Task: estimate the r²SCAN+rVV10 result for Al replacing Zn (Al_Zn) (site 1 of 4) in trigonal Ti₃NbZn₈ (P3m1) (1-in-24 replacement) (remark: doubtful: it includes the strain energy of another functional's geometry).
Answer: substitutional energy -0.33 eV

Q: What does PBEsol give for As replacing Ge (As_Ge) (5-fold site) in orthorhombic URh₂Ge₂ (Cmme) (1-in-12 replacement) (remark: not the ground state)?
A: The substitutional energy is -0.23 eV.

Task: estimate the HSE06 result for Sb replacing Mo (Sb_Mo) (site 1 of 3) in monoclinic WMo₃SSe₇ (Pm) (1-in-12 replacement) (remark: doubtful: it includes the strain energy of another functional's geometry).
Answer: substitutional energy 5.04 eV

Q: What does r2SCAN give for Li substituting for Au (next to 5 Au, 4 Ca and 1 Sc) in CaScAu4 (P4/mmm) (1 in 16)?
A: The substitutional energy is 0.42 eV.

Task: estimate the PET-OMat-S (machine-learned potential) result for Ni substituting for Mg in MgY2N (P63/mmc) (1 in 8).
Answer: substitutional energy 0.76 eV

Q: What does r2SCAN give for Ge replacing Sb (Ge_Sb) in hexagonal La₃Co₃Sb (P6₃/m) (1-in-4 replacement) (remark: doubtful: the cells may differ in a second way, such as a distortion that only some of them made, so their differences needn't come from the stated change)?
A: The substitutional energy is 0.92 eV.

Task: estimate the SevenNet-l3i5 (machine-learned potential) result for Ru replacing Ti (Ru_Ti) in Ti₂AlC MAX phase (1-in-16 replacement).
Answer: substitutional energy 1.33 eV

Task: estimate the TM result for Sr replacing Gd (Sr_Gd) in rhombohedral GdNiO₃ (R3̄c) (1-in-8 replacement) (remark: doubtful: it includes the strain energy of another functional's geometry).
Answer: substitutional energy 2.42 eV

Q: What does r²SCAN+D3(BJ)-ATM give for N replacing O (N_O) (site 1 of 7) in triclinic Y₃TaO₇ (P1̄) (1-in-28 replacement) (remark: doubtful: it includes the strain energy of another functional's geometry)?
A: The substitutional energy is 5.24 eV.

Task: estimate the r2SCAN result for Te replacing Zn (Te_Zn) in perovskite ZnGeO₃ (Pnma) (1-in-8 replacement).
Answer: substitutional energy 5.48 eV

Task: estimate the r2SCAN result for Pd replacing Ru (Pd_Ru) in orthorhombic Ta₂RuCo₅ (Cmmm) (1-in-4 replacement).
Answer: substitutional energy -0.11 eV

Q: What does PBEsol give for Al replacing B (Al_B) in hexagonal CaNi₄B (P6/mmm) (1-in-6 replacement)?
A: The substitutional energy is 1.20 eV.

Task: estimate the PET-OMAD-S (machine-learned potential) result for Ir substituting for Pt in BaMgPt2Zn (I-4m2) (1 in 10).
Answer: substitutional energy 1.32 eV

Q: What does r2SCAN give for P replacing Te (P_Te) (site 2 of 4) in monoclinic Sb₆S₂Te₇ (C2/m) (1-in-21 replacement) (remark: doubtful: the cells may differ in a second way, such as a distortion that only some of them made, so their differences needn't come from the stated change)?
A: The substitutional energy is 0.95 eV.

Q: What does HSE06 give for Zn substituting for Al (5-fold site) in LaCoAl6 (P4/mmm) (1 in 24) (remark: doubtful: it includes the strain energy of another functional's geometry)?
A: The substitutional energy is -0.05 eV.

Task: estimate the HSE06 result for Li replacing Cu (Li_Cu) in rhombohedral TiNb₃Co₇Cu (R3m) (1-in-4 replacement).
Answer: substitutional energy 0.72 eV